Simulation summary

Compound & Space group & Method & Result \\
\hline
Cr23RuO72 & Pm, #6 & r²SCAN+rVV10 & volumetric mass density 3.08 g cm⁻³; energy relative to the most stable decomposition products 56 meV per atom; E_coh per atom 4.72 eV/atom \\
1T-VS2 & - & r²SCAN+rVV10 & volumetric mass density 3.62 g cm⁻³; energy relative to the most stable decomposition products 27 meV per atom; E_coh per atom 4.73 eV/atom; density of states at the Fermi energy 0.15 per eV per atom \\
Rb2ZnSnO4 & C222_1, #20 & DFT-r2SCAN & volumetric mass density 4.75 g cm⁻³; energy relative to the most stable decomposition products 48 meV per atom; E_coh per atom 3.85 eV/atom \\
PdTiRuO6 & Cmmm, #65 & DFT-r2SCAN & volumetric mass density 6.12 g cm⁻³; energy relative to the most stable decomposition products 30 meV per atom; E_coh per atom 5.21 eV/atom; density of states at the Fermi energy 0.15 per eV per atom \\
EuTi16Ge15O48 & R3, #146 & r²SCAN+U+rVV10 & volumetric mass density 4.23 g cm⁻³; energy relative to the most stable decomposition products 122 meV per atom \\
MgBe2Te2Se & P3m1, #156 & r²SCAN+rVV10 & volumetric mass density 4.40 g cm⁻³; energy relative to the most stable decomposition products 40 meV per atom; E_coh per atom 3.65 eV/atom \\
Nb11ReB12 & Pm, #6 & DFT-r2SCAN & volumetric mass density 8.21 g cm⁻³; energy relative to the most stable decomposition products 25 meV per atom; E_coh per atom 7.13 eV/atom; density of states at the Fermi energy 0.28 per eV per atom \\
Cs3Pt6Ge4Si2 & Fmmm, #69 & DFT-r2SCAN & volumetric mass density 8.12 g cm⁻³; energy relative to the most stable decomposition products 34 meV per atom; E_coh per atom 4.60 eV/atom; density of states at the Fermi energy 0.27 per eV per atom \\
GeSi5 & C2 & r²SCAN+rVV10 & volumetric mass density 2.66 g cm⁻³; energy relative to the most stable decomposition products 84 meV per atom; E_coh per atom 4.61 eV/atom \\
Dy2Ge2O7 pyrochlore & - & DFT-r2SCAN & volumetric mass density 7.95 g cm⁻³; energy relative to the most stable decomposition products -48 meV per atom \\
CsNi6In4Sb4 & P6/mmm, #191 & r²SCAN+rVV10 & volumetric mass density 7.25 g cm⁻³; energy relative to the most stable decomposition products 15 meV per atom; E_coh per atom 3.77 eV/atom; density of states at the Fermi energy 0.56 per eV per atom \\
Mg15Ti16OsO48 & R3, #146 & DFT-r2SCAN & volumetric mass density 4.25 g cm⁻³; energy relative to the most stable decomposition products 44 meV per atom; E_coh per atom 6.20 eV/atom \\